PET-OMAD-S (machine-learned potential) run on CdS3TeZn3 (#156) finished: formation enthalpy = -0.62 eV atom⁻¹
DFT-PBE run on W6C5 (C2/m) finished: volume = 11.0 Å³ per atom
DFT-PBE run on ditantalum hydride (#12) finished: density = 15.61 g/cm3, mean NN distance = 1.932 Å, cell length a = 4.866 Å, b-axis length = 3.259 Å, c = 4.903 Å, interaxial angle β in the conventional cell = 96.77 degrees
DFT-PBEsol run on GeNi2ZnZr2 (#38), under uniaxial strain of +1% in the [010] direction finished: computed E_gap = 0.00 eV
DFT-PBEsol run on InBSb2 (R3m), at 2 GPa finished: volume = 23.1 Å³ per atom
SevenNet-0 (machine-learned potential) run on LuO3Y (#155) finished: formation enthalpy = -3.62 eV atom⁻¹
DFT-PBEsol run on ordered InP0.5As0.5 (#156), biaxial ε∥ = +1%, (0001) plane (remark: without LO-TO splitting) finished: ω_max(Γ) = 315 1/cm
MACE-MPA-0 (machine-learned potential) run on As5GaIn5P (#8) finished: Debye temperature ΘD from the average sound velocity = 237.2 K
rigid-ion Morse (force field) run on O6SnSr2Zr (#25) (remark: doubtful) finished: K0 = 168 GPa
revPBE run on CoNi3V8 (#221) finished: density of electronic states g(E) within roughly 0.4 eV on either side of the Fermi level = 1.723 states/eV per atom, spin polarisation near the Fermi level = 4.15 %, largest local magnetic moment (spin contribution) = 0.374 μB
DFT-PBEsol run on WS3 (P4/ncc) finished: energy relative to the P6/mmm phase = -272.6 meV/atom
DFT-PBEsol run on BCCuRu (#38) finished: formation enthalpy = 0.41 eV atom⁻¹